First-principles data

inverse Heusler CoFe2Ge by OFR2 (remark: doubtful: it includes the strain energy of another functional's geometry) => enthalpy of formation -0.16 eV atom⁻¹